Calculated properties

## monoclinic MgBe2Se3 (Cc), (22-1) surface
r2SCAN results
surface formation energy: 0.66 J/m^2

## beta-lithium gallium oxide, (100) surface
r2SCAN+rVV10 results
surface formation energy: 1.65 J/m^2

## rhombohedral Ta8Ir (R-3), (10-10) surface
r2SCAN+rVV10 results
surface formation energy: 2.98 J/m^2

## orthorhombic LiGeSbTe3 (Imm2), (010) surface
r2SCAN results
surface formation energy: 0.20 J/m^2

## orthorhombic Tb3AlS6 (Cmc21), (221) surface
r2SCAN+rVV10 results
surface formation energy: 0.78 J/m^2

## VCo2Ni (R-3m), (10-11) surface
PBEsol results
surface formation energy: 3.17 J/m^2

## TiTcB2 (Pnma), (100) surface
r2SCAN results
surface formation energy: 2.99 J/m^2

## cubic Zr3HgO (Pm-3m), (110) surface
PBEsol results
surface formation energy: 1.82 J/m^2